DFT results

crystal	space group	method	computed band gap E<sub>g</sub> [eV]
CsYAu<sub>4</sub>	P6/mmm	r²SCAN	0.00